Simulation summary

Calculations on SrVH2O (#140) with r2SCAN shifted to the HSE06 gap yield a refractive index at long wavelengths of 2.17, an electronic permittivity of 4.72, a refractive index at 589 nm of 2.28, a birefringence at long wavelengths of 0.069, a birefringence at 589 nm of 0.096 and a Abbe number of 13.

Calculations on C13H16N4OS (#2) with r2SCAN+rVV10 shifted to the HSE06 gap yield a refractive index at long wavelengths of 1.79, an electronic permittivity of 3.22, a refractive index at 589 nm of 1.85, a birefringence at long wavelengths of 0.275, a birefringence at 589 nm of 0.324 and a Abbe number of 17.